DFT results

Within r²SCAN, N on C's site with added H near the interface of nitrided SiO2 on the polar faces of 4H-SiC (Si-face 4H-SiC(0001)/nitrided SiO2 interface 1, 1.4 Å on the 4H-SiC side) (remark: one site in one model; a metastable level in HSE06; its depth differs with its charge; the same calculation in HSE06 missed its lab check) is found to have a +1/0 trap level above the valence band edge of 4H-SiC of 0.75 eV.